Calculated properties

Task: estimate the PBEsol result for DyFeCo4 [P-6m2] (-0.5% biaxial strain in the (0001) plane).
Answer: volume 13 Å³/atom

Q: What does PBE give for lead cadmium telluride (PbCdTe2) [R3m, rhombohedral]?
A: The hole mass (harmonic mean over directions) is 0.574 m_e.

Q: What does PBE give for In2NSb [Pmn21, orthorhombic]?
A: The volume is 23 Å³/atom.

Q: What does HSE06+D3(BJ) give for silver gold nitride (AgAu2N) [P4/mmm, tetragonal] (-1% biaxial strain in the (001) plane) (remark: doubtful: it includes the strain energy of another functional's geometry)?
A: The energy relative to the unstrained cell is 3.208 meV/atom.